| formula | system | functional | remark | result |
|---|---|---|---|---|
| Pt replacing one Ni atom in the topmost atomic layer of the Ni-terminated (100) surface of δ-Ni₂Si | cell edges b₀ < a₀ < c₀ | rev-vdW-DF2 | run without spin, though it may be magnetic | Pt z-coordinate relative to the top atoms of the clean slab (positive towards vacuum) 0.19 angstrom; Pt displacement from the ideal lattice site 0.20 angstrom; r(Pt–nearest Si) 2.37 angstrom; r(Pt–nearest Ni) 2.60 angstrom; QTAIM charge of Pt -0.97 e; maximum relaxation distance of any host atom 0.06 angstrom |
| B11 AuTi | after r2SCAN structural relaxation | LAK + Boltzmann transport with a constant mean free path | the same calculation in r2SCAN missed its lab check; so anisotropic that a polycrystal's value can lie far from the mean | apparent carrier conc. n_Hall at 295 K (from magnitude of avg. RH) 5.94 ×10²² cm⁻³; μH(295 K) per nm of mean free path 0.755 cm²/(V s) |